First-principles data

Task: estimate the PBEsol result for the band of the O-H stretch of hydrogen-bonded OH bonded to Si (one mode per cell) at the reacting site after the step O-HfBr3* + H2S → O-HfBr2(SH)* + HBr (earlier: HfBr4 binds at O-H and loses Br as HBr) on α-cristobalite SiO2(101) with 4.9 single silanols per nm² (1.6 nm² cell) (remark: not checked against measurements; the product may have lower forms).
Answer: infrared intensity per cell for polarization perpendicular to the surface 260 km/mol